Calculated properties

polar orthorhombic HfO₂ (Pca2₁), Sc atom occupying a Hf lattice site complexed with a Ta atom occupying a Hf lattice site, charge +1, spin 1/2, about C1 symmetry, nucleus: Sc with 7 O at 2.10 to 2.30 Å, part of the defect, 2.15 Å from the atom with the most spin by HSE06 (remark: the electron may be partly the host's own) → net spin on the atom (in its Voronoi cell) -0.011 electrons, net s spin on the atom (in its PAW sphere) -0.002 electrons, net p spin on the atom (in its PAW sphere) -0.002 electrons, net d spin on the atom (in its PAW sphere) -0.011 electrons